Simulation summary

1. monoclinic Sc$_{2}$Si$_{2}$Se$_{7}$ in C2/m: DFT (PBEsol) energy of formation -0.8 eV per atom
2. Ti4NiPt3Ge4 in P-43m: DFT (PBEsol) energy of formation -0.8 eV per atom
3. tetragonal MgAl$_{2}$Se$_{4}$ in I$\bar{4}$2m: DFT (PBEsol) energy of formation -0.9 eV per atom
4. orthorhombic SrCaPt$_{2}$Mg in Imm2: DFT (PBEsol) energy of formation -0.8 eV per atom
5. rhombohedral MgCd$_{2}$Zn$_{2}$Te$_{5}$ in R3m: DFT (r2SCAN) energy of formation -0.6 eV per atom
6. modderite (CoAs): r2SCAN+rVV10 energy of formation -0.2 eV per atom [measured: formation enthalpy = -56.9 kJ/mol]
7. monoclinic InAl$_{3}$SbAs$_{3}$ in Pm: MACE-MPA-0 (machine-learned potential) energy of formation -0.3 eV per atom
8. rhombohedral Sc$_{3}$C in R$\bar{3}$c: hybrid DFT (HSE06) (remark: doubtful: it includes the strain energy of another functional's geometry) energy of formation -0.3 eV per atom
9. orthorhombic Nb$_{2}$AuB$_{2}$ in Cmmm: MS0 (remark: doubtful: it includes the strain energy of another functional's geometry) energy of formation -0.6 eV per atom
10. RhCuAl2 in Fm-3m: PET-OMat-S (machine-learned potential) energy of formation -0.6 eV per atom
11. tetragonal CsKS in P4$_{2}$/mmc: DFT (r2SCAN) energy of formation -1.2 eV per atom
12. CsLiPbF6 in P312: DFT (r2SCAN) energy of formation -2.6 eV per atom